formula  space group  theory  result
Li4HfTiO6  C2, #5  r2SCAN with spin–orbit coupling  spin splitting of the valence band 3 meV; conduction-band spin splitting 0.00 meV
CaTe2  I4/mcm, #140  r2SCAN with spin–orbit coupling  spin splitting of the valence band 0.00 meV; spin-splitting parameter α of the valence band 0.00 eV Å; conduction-band spin splitting 0.00 meV; conduction-band spin-splitting coefficient α 0.00 eV Å
C11H13ClN2O  P-1, #2  r2SCAN with spin–orbit coupling  spin splitting of the valence band 0.00 meV; spin-splitting parameter α of the valence band 0.00 eV Å; conduction-band spin splitting 0.00 meV; conduction-band spin-splitting coefficient α 0.00 eV Å
CuGaSeS  I212121, #24  r2SCAN with spin–orbit coupling  spin splitting of the valence band 2 meV; spin-splitting parameter α of the valence band 0.09 eV Å; conduction-band spin splitting 0.00 meV; conduction-band spin-splitting coefficient α 0.05 eV Å
Ra2Mg(BO3)2  R-3m, #166  r2SCAN with spin–orbit coupling  spin splitting of the valence band 0.00 meV; spin-splitting parameter α of the valence band 0.00 eV Å; conduction-band spin splitting 0.00 meV; conduction-band spin-splitting coefficient α 0.00 eV Å
SrLa2HfO6  R3  r2SCAN with spin–orbit coupling  spin splitting of the valence band 21 meV; conduction-band spin splitting 0.00 meV; conduction-band spin-splitting coefficient α 0.06 eV Å
NaLaS2  R-3m, #166  r2SCAN with spin–orbit coupling  spin splitting of the valence band 0.00 meV; spin-splitting parameter α of the valence band 0.00 eV Å; conduction-band spin splitting 0.00 meV; conduction-band spin-splitting coefficient α 0.00 eV Å
NaAgCdCl4  Imma, #74  r2SCAN with spin–orbit coupling  spin splitting of the valence band 0.00 meV; spin-splitting parameter α of the valence band 0.00 eV Å; conduction-band spin splitting 0.00 meV; conduction-band spin-splitting coefficient α 0.00 eV Å
AuGaS2  Pc  r2SCAN with spin–orbit coupling  spin splitting of the valence band 15 meV; spin-splitting parameter α of the valence band 0.31 eV Å; conduction-band spin splitting 18 meV; conduction-band spin-splitting coefficient α 0.17 eV Å
KC4N3  P-1  r2SCAN with spin–orbit coupling  spin splitting of the valence band 0.00 meV; spin-splitting parameter α of the valence band 0.00 eV Å; conduction-band spin splitting 0.00 meV; conduction-band spin-splitting coefficient α 0.00 eV Å
Rb2Th(BO3)2  R-3m, #166  r2SCAN with spin–orbit coupling  spin splitting of the valence band 0.00 meV; spin-splitting parameter α of the valence band 0.00 eV Å; conduction-band spin splitting 0.00 meV; conduction-band spin-splitting coefficient α 0.00 eV Å
Cd2GeO4  Fddd, #70  r2SCAN with spin–orbit coupling  spin splitting of the valence band 0.00 meV; spin-splitting parameter α of the valence band 0.00 eV Å; conduction-band spin splitting 0.00 meV; conduction-band spin-splitting coefficient α 0.00 eV Å
K2ThSnTe4  P2/m, #10  r2SCAN with spin–orbit coupling  spin splitting of the valence band 0.00 meV; spin-splitting parameter α of the valence band 0.00 eV Å; conduction-band spin splitting 0.00 meV; conduction-band spin-splitting coefficient α 0.00 eV Å
SrCa(CO3)2  Pmc21, #26  r2SCAN with spin–orbit coupling  spin splitting of the valence band 4 meV; conduction-band spin splitting 0.00 meV
AgSnBr3  P21/m, #11  r2SCAN with spin–orbit coupling  spin splitting of the valence band 0.00 meV; spin-splitting parameter α of the valence band 0.00 eV Å; conduction-band spin splitting 0.00 meV; conduction-band spin-splitting coefficient α 0.00 eV Å
ε-GaSe  -  r2SCAN with spin–orbit coupling  spin splitting of the valence band 0.00 meV; conduction-band spin splitting 0.00 meV